According to HSE06 at r2SCAN's lattice, the B_Si–Cl_C pair in 4H-carborundum (4H polytype, charge -1, C1 symmetry) has a mean B–C distance (defect B to 3 C neighbours) of 1.648 Å.